Simulation summary

r²SCAN+rVV10 gives ordered Rb0.8K1.2TlCl3 (P4/mmm) a crystallographic density D_x of 4.31 g cm⁻³, an energy above the lowest-energy combination of other phases of 16 meV per atom and an atomisation energy per atom of 3.26 eV per atom.